| crystal | space group | system | method | surface energy γ [J m⁻²] |
|---|---|---|---|---|
| LaPt2Si2 | P4/nmm | (101) slab, terminated by half a plane of La over PtSi | r²SCAN | 1.42 |
| RuGa2 | Fddd | (111) surface, ending in Ga over Ga and Ru | r²SCAN | 1.71 |